| Formula | Symmetry | Functional | Average volume per atom [Å³/atom] |
|---|---|---|---|
| Ga2TeSe | R3m | PBE+D3(BJ) | 27 |